* corundum (Al₂O₃), nearest-neighbor C_O–F_O pair, charge 0, spin 1/2, about C1 symmetry, nucleus: Al with 5 O at 1.88 to 2.06 Å and 1 C at 1.90 Å, 1.9 Å from the atom with the most spin: r2SCAN on HSE06 geometries (remark: the isotropic part lacks core polarization) isotropic ²⁷Al hyperfine coupling a 1.68 MHz, axial ²⁷Al hyperfine coupling b (A∥ = a + 2b) 4.48 MHz
* wurtzite AlN, nearest-neighbor Zn_Al–Zn_Al pair, charge 0, spin 1, about Cs symmetry, nucleus: Al with 4 N at 1.87 to 1.90 Å, 1.87 Å from the atom with the most spin, mean of 2 alike: DD-PBE0 on HSE06 geometries (remark: sensitive to the k-mesh; the isotropic part lacks core polarization) isotropic ²⁷Al hyperfine coupling a -13.1 MHz, axial ²⁷Al hyperfine coupling b (A∥ = a + 2b) 0.52 MHz